According to AM05, SnGe2SiO8 (P-1) (remark: doubtful: it includes the strain energy of another functional's geometry) has an alloy formation enthalpy from the C2/m parent compounds Ge3SiO8 and Sn3SiO8 of 24.85 meV atom⁻¹.